First-principles data

Formula  Space group  Case  Method  Electron affinity [eV]  experiment
triclinic silver tantalum fluoride (AgTa2F12)  P-1  (101) face, outermost layer 2 F, subsurface F, from the bulk band edges  r2SCAN+rVV10  8.07  -
Bi2SiO5  Cmc21  (310) surface, ending in O over O, from the bulk band edges  r2SCAN  3.47  -
β-SnS  -  (131) face, outermost layer Sn, subsurface S, from the bulk band edges  r2SCAN+rVV10  4.16  SnS (Pnma): electron affinity = 3.65 eV (single crystal, 300 K, XPS and IPES)
marcasite FeS2  Pnnm  (100) surface, ending in S over Fe, from the bulk band edges  r2SCAN  4.54  -
monoclinic CuAlSeS  Cc  (110) face, outermost layer Se, subsurface Al, from the bulk band edges  r2SCAN  3.69  -
Mg7NiO8  P4/mmm  (001) surface, ending in Mg2O2 over Mg2O2 and Mg2O2, from the bulk band edges  HSE06  0.33  -
tetragonal AlCrSbO6  P4_2nm  (110) face, outermost layer 3 O, subsurface Al2Cr2Sb2O6, from the bulk band edges  HSE06  6.00  -
C4H6AgN3  I-42d  (110) surface, ending in H over H, half a plane of C, H, N, C, H, CN, half a plane of C, NH, AgH and H, from the bulk band edges  HSE06  2.17  -
Ag3InAl2Se6  I-4  (103) surface, ending in 3 Ag over 2 Se, from the bulk band edges  r2SCAN+rVV10  4.49  -
orthorhombic YOF  Pnma  (101) face, outermost layer F, subsurface F, from the bulk band edges  r2SCAN  1.12  -
tetragonal calcium palladium fluoride (CaPdF4)  I4/mcm  (100) face, outermost layer 2 F, subsurface CaPd, from the bulk band edges  r2SCAN  5.46  -
X2-Y2SiO5  C2/c  (110) face, outermost layer SiO2, subsurface O, from the bulk band edges  HSE06  1.25  -
C8H14N2O9Sr  C2/c  (100) surface, ending in half a plane of SrO over H, from the bulk band edges  r2SCAN+rVV10  0.30  -
spinel ZnAl2Se4  -  (110) face, outermost layer a half layer of Se, subsurface a half layer of Al, a half layer of Se and ZnAlSe2, from the bulk band edges  HSE06  4.37  -
triclinic Ca2MgAl2Si3O12  P-1  (100) face, outermost layer 2 O (out of Si2O4), subsurface Si2O2 (out of Si2O4) and O, from the bulk band edges  HSE06  2.49  -
theta-Al2O3  -  (100) face, outermost layer O, subsurface AlO, from the bulk band edges  HSE06  1.26  Al2O3 (phase not stated): electron affinity = 1.35 eV
monoclinic magnesium gallium vanadium oxide (MgGa2V3O8)  C2/m  (001) face, outermost layer Mg, subsurface Ga, from the bulk band edges  r2SCAN  3.23  -
MgCr2O4  Cmcm  (001) surface, ending in O over Cr, from the bulk band edges  HSE06  2.37  -
MgZn3S4  Pm  (001) surface, ending in MgS over ZnS, from the bulk band edges  r2SCAN  3.03  -
triclinic SrCuO2(O2)  P-1  (100) face, outermost layer O, subsurface O, O and Sr, from the bulk band edges  r2SCAN  4.47  -
tetragonal cadmium beryllium sulfide (Cd3BeS4)  I-42m  (110) face, outermost layer CdBeS2, subsurface S, from the bulk band edges  r2SCAN  4.29  -
orthorhombic BaBAsS4  Pnma  (101) face, outermost layer S, subsurface 2 S, from the bulk band edges  HSE06  3.13  -
cubic strontium osmium hydride (Sr2OsH6)  Fm-3m  (331) face, outermost layer 2 H, subsurface SrH, from the bulk band edges  r2SCAN  1.30  -
Sr2MgRhO6  I4/m  (101) surface, ending in half a plane of Mg over O, from the bulk band edges  r2SCAN  4.20  -